DFT results

## Cd2 F13 Li1 Te2 (space group C2)
r²SCAN+D4 results
calculated band gap: 4.88 eV

## La3 N3 O4 Ti2 (space group I-4m2)
HSE06 results
calculated band gap: 2.23 eV

## In1 S1 Se1 Tl1 (space group P6<sub>3</sub>mc)
HSE06 results
calculated band gap: 0.61 eV

## K3FeO4 (space group I-42m)
PBE results
calculated band gap: 0.61 eV

## KAlH4 (space group I41/a)
evGW0 results
calculated band gap: 7.98 eV

## Y2AlGe3 (space group Pnma)
r2SCAN results
calculated band gap: 0.00 eV
observed: band gap = 0 eV (a metal, no gap)

## B2 Hf2 Ir5 Li1 (space group P4/mbm)
PBE results
calculated band gap: 0.00 eV

## Ta2CN2 (space group R-3m)
r²SCAN+rVV10 results
calculated band gap: 0.80 eV

## Cs2PbZnF6 (space group Fm-3m)
HSE06 results
calculated band gap: 5.75 eV

## LuOF (space group P21/c)
HSE06 results
calculated band gap: 6.44 eV

## Cl2 F2 Ru1 (space group Pbam)
r²SCAN+rVV10 results
calculated band gap: 1.39 eV

## Cs2AgInCl6 double perovskite (space group Fm-3m)
PBE results
calculated band gap: 1.03 eV

## Li1 Lu1 Rb2 Sb2 (space group P-4m2)
HSE06 results
calculated band gap: 2.09 eV

## O3 Sc2 Sn2 Th2 (space group I4/mmm)
HSE06 results
calculated band gap: 0.00 eV

## Ho3NbO7 (space group Cm)
PBE results
remark: 4f levels left out
calculated band gap: 2.83 eV

## calcite-type ScBO<sub>3</sub> (space group R-3c)
DD-r²SCANH results
calculated band gap: 7.77 eV